According to HSE06 + SOC, the junction between Ga0.875Al0.125N and Ga0.4375Al0.5625N, pseudomorphic on AlN(0001) has a conduction band offset of Ga0.4375Al0.5625N with respect to Ga0.875Al0.125N of 0.546 eV, a theoretical bandgap of Ga0.875Al0.125N of 3.58 eV and a theoretical bandgap of Ga0.4375Al0.5625N of 4.54 eV.
At the r2SCAN+rVV10 level, a cubic Ag(110)/tetragonal AlGaAs2(100) [zincblende (110)] junction, coincidence cell 4 (remark: this method failed a lab check: work of separation) shows a work per unit area to separate the interface into two free surfaces of 1.23 J/m².
According to r2SCAN with HSE06 band edges, the CoSi2/InAlAs2(110) interface (remark: this method failed a lab check: a barrier's change between two contacts on one III–V crystal; this method failed a lab check: a barrier's change between two nitrides or other such compounds on Si or Ge) has an n-type SBH of 0.471 eV and a p-type SBH of 0.889 eV.
At the a dielectric-dependent hybrid + SOC level, the junction between NaNb0.25Ta0.75O3 and SrTi0.75Sn0.25O3, pseudomorphic on SrTiO3(001) (remark: this method failed a lab check: barrier for electrons) shows a conduction band offset of SrTi0.75Sn0.25O3 with respect to NaNb0.25Ta0.75O3 of -0.0232 eV.
At the r2SCAN+rVV10 level, a hexagonal Re(10-10)/tetragonal Sr3Ti2O7(001) junction (remark: this method failed a lab check: work of separation) shows a work per unit area to separate the interface into two free surfaces of 1.42 J/m².
At the r2SCAN+rVV10 with HSE06 band edges level, tetragonal ScVO4(110)/orthorhombic CaSc2O4(001) shows a valence band offset of ScVO4 with respect to CaSc2O4 of -0.368 eV and a conduction band offset of ScVO4 with respect to CaSc2O4 of -1.42 eV.
At the r2SCAN+rVV10 with HSE06 band edges level, Pnma TiSi(001) on P-3m1 CaMg2Bi2(0001) (remark: this method failed a lab check: a barrier's change between two metals on one substrate) shows an n-type SBH of 0.554 eV.
According to r2SCAN+rVV10, a trigonal Te(10-10)/orthorhombic OsAs2(101) junction has a work per unit area to separate the interface into two free surfaces of 1.76 J/m², a shortest nearest-neighbour distance across the interface of 2.64 Å and an interface dipole of -0.408 eV.
At the r2SCAN+rVV10 level, a cubic TaRuSb(110)/tetragonal CuGaS2(110) junction shows a work per unit area to separate the interface into two free surfaces of 1.58 J/m², a shortest nearest-neighbour distance across the interface of 2.41 Å and an interface dipole of -0.849 eV.
At the r²SCAN level, monoclinic RbTaO3 [C2/m] shows a net magnetization of 0.00 μB per atom.
At the r2SCAN+rVV10 with HSE06 band edges level, trigonal ZrS2(0001)/tetragonal Cu2CdGeTe4(001) shows a valence band offset of ZrS2 with respect to Cu2CdGeTe4 of -1.15 eV and a conduction band offset of ZrS2 with respect to Cu2CdGeTe4 of -0.000181 eV.
According to r2SCAN+rVV10, a tetragonal SeO2(100)/rhombohedral MgTiO3(01-12) junction has a work per unit area to separate the interface into two free surfaces of 0.585 J/m², a shortest nearest-neighbour distance across the interface of 1.79 Å and an interface dipole of 1.52 eV.
At the r2SCAN+rVV10 level, monolayer PtTe2 stacked on monolayer MoSe2 shows a binding energy between the layers of 15.8 meV/Å^2, an interlayer distance of 3.61 Å and an interface dipole of -0.0669 eV.
According to r2SCAN+rVV10, a tetragonal MgF2(100)/monoclinic AlNbO4(20-1) junction has a work per unit area to separate the interface into two free surfaces of 0.493 J/m², a shortest nearest-neighbour distance across the interface of 2.08 Å and an interface dipole of 0.632 eV.
At the r2SCAN+rVV10 level, an InSe(0001) (P6_3/mmc)/trigonal SrZn2P2(0001) junction shows a work per unit area to separate the interface into two free surfaces of 0.468 J/m², a shortest nearest-neighbour distance across the interface of 2.72 Å and an interface dipole of -0.567 eV.
According to r2SCAN+rVV10, a cubic ScSe(100)/orthorhombic Sb2S3(100) junction has a shortest nearest-neighbour distance across the interface of 2.48 Å and an interface dipole of -0.808 eV.
At the r2SCAN with HSE06 band edges level, the NbGe2/Ge(111) interface shows an n-type SBH of 0.632 eV and a p-type SBH of 0.0211 eV.
According to r2SCAN+rVV10, a cubic PtAl(100)/cubic TiN(100) junction has a work per unit area to separate the interface into two free surfaces of 1.59 J/m², a shortest nearest-neighbour distance across the interface of 2.06 Å and a contact potential difference Φ(PtAl) − Φ(TiN) of 1.72 eV.
At the r2SCAN+rVV10 level, a rhombohedral Ni3Se2(10-11)/tetragonal Ni3P(110) junction shows a work per unit area to separate the interface into two free surfaces of 1.69 J/m², a shortest nearest-neighbour distance across the interface of 2.24 Å and a contact potential difference Φ(Ni3Se2) − Φ(Ni3P) of -0.266 eV.
According to r2SCAN+rVV10 with HSE06 band edges, Fm-3m LiBr(100) on Pa-3 ZnSe2(100) has a valence band offset of LiBr with respect to ZnSe2 of -1.65 eV and a conduction band offset of LiBr with respect to ZnSe2 of 2.83 eV.
According to r²SCAN, ErSi on ZnSe(110) has an interfacial energy γ of -1.11 J/m².
According to r2SCAN with HSE06 band edges, a Tc3Co gate electrode on amorphous SiO2 (remark: a learned potential made the glass; doubtful) has a p-type SBH of 4.92 eV.
According to r2SCAN+rVV10, a TaS2 contact to ML GeSe has an unrelaxed W_sep of 0.410 J/m², an interlayer distance of 3.09 Å, a contact work function of 6.07 eV and a vacuum level change (sheet-covered minus bare surface) of -0.875 eV.
According to r2SCAN+rVV10 with HSE06 band edges, P-3m1 Li2CeN2(0001) on R-3m Tl2O(0001) has a valence band offset of Li2CeN2 with respect to Tl2O of 0.572 eV and a conduction band offset of Li2CeN2 with respect to Tl2O of 2.29 eV.
According to r2SCAN+rVV10, a GaSe(0001) (P-6m2)/orthorhombic K2Se3(110) junction has a work per unit area to separate the interface into two free surfaces of 0.212 J/m², a shortest nearest-neighbour distance across the interface of 3.29 Å and an interface dipole of 0.218 eV.
According to r2SCAN+rVV10, a cubic TiC(100)/trigonal Ge2Sb2Te5(0001) junction has a shortest nearest-neighbour distance across the interface of 3.01 Å and an interface dipole of 0.135 eV.
At the r²SCAN level, the NiSi2/Si(110) interface, with B segregated at the interface shows an interfacial energy γ of 0.995 J/m².
According to r2SCAN+rVV10 with HSE06 band edges, F-43m BeS(110) on Pm-3m BaSnO3(110) has a valence band offset of BeS with respect to BaSnO3 of 1.81 eV and a conduction band offset of BeS with respect to BaSnO3 of 3.31 eV.
At the r2SCAN+rVV10 level, a cubic HoRh(110)/rhombohedral InGaZnO4(11-20) junction shows a shortest nearest-neighbour distance across the interface of 2.12 Å and an interface dipole of -0.355 eV.
At the r2SCAN+rVV10 with HSE06 band edges level, tetragonal Na2HgO2(001)/tetragonal SnO2(110), coincidence cell 2 shows a valence band offset of Na2HgO2 with respect to SnO2 of 2.30 eV and a conduction band offset of Na2HgO2 with respect to SnO2 of 2.24 eV.
According to r2SCAN+rVV10, Fm-3m Na2O(111) on P63mc ZnO(0001)B, fit 2 has a work per unit area to separate the interface into two free surfaces of 1.82 J/m² and a shortest nearest-neighbour distance across the interface of 1.81 Å.
At the r2SCAN+rVV10 level, a rhombohedral BaTiO3(11-20)/tetragonal CuBSe2(101) junction shows a work per unit area to separate the interface into two free surfaces of 0.956 J/m², a shortest nearest-neighbour distance across the interface of 1.34 Å and an interface dipole of -1.66 eV.